* gas-phase dissociative electron attachment e⁻ + SnMe2(SiH3) → SnMe(SiH3) + CH3⁻: CCSD(T)//ωB97X-D3(BJ) (remark: not checked against measurements) E_th (thermochemical, 0 K) 1.73 eV